Simulation summary

## NaBrF2 (R-3m)
MS2 results
remark: doubtful
hole effective mass mh* harmonically averaged over directions: 2.735 m_0

## ordered Sn0.5Ge2.5N4 (F-43m), [001] axis strained uniaxially by +1.6%
PBE results
remark: doubtful
hole effective mass mh* harmonically averaged over directions: 0.997 m_0

## cubic BaZrO3
PBE results
remark: doubtful
hole effective mass mh* harmonically averaged over directions: 1.218 m_0

## indium aluminum gallium sulfide InAlGa2S6 (Cm), [010] axis strained uniaxially by +0.75%
PBEsol results
remark: doubtful
hole effective mass mh* harmonically averaged over directions: 0.935 m_0

## In3BN4 (Cm)
mBJ results
hole effective mass mh* harmonically averaged over directions: 0.354 m_0

## ScSi2NbO8 (I-4m2), biaxially strained by +1.2% in the (001) plane
RPBE results
hole effective mass mh* harmonically averaged over directions: 2.299 m_0

## Ruddlesden-Popper Sr2TiO4 (I4/mmm), under an applied pressure of 2 GPa
PBEsol results
hole effective mass mh* harmonically averaged over directions: 1.425 m_0

## scandium indium aluminum nitride Sc2In3AlN6 (Cm), biaxially strained by -1.2% in the (001) plane
PBE results
hole effective mass mh* harmonically averaged over directions: 0.546 m_0
strain energy per atom: 3.610 meV/atom
mean in-plane stress σ∥ (positive = tensile): -4.036 GPa

## indium aluminum gallium oxide InAlGa2O6 (Cm)
LDA results
remark: doubtful
hole effective mass mh* harmonically averaged over directions: 2.296 m_0

## potassium scandium zirconium oxide KScZr2O6 (Pmm2), under an applied pressure of 3 GPa
PBEsol results
remark: doubtful
hole effective mass mh* harmonically averaged over directions: 2.166 m_0

## BaCaZr2O6 (P4/mmm)
LAK results
remark: doubtful
hole effective mass mh* harmonically averaged over directions: 1.349 m_0

## lithium copper sulfide LiCuS (P63/mmc)
PBEsol results
hole effective mass mh* harmonically averaged over directions: 0.270 m_0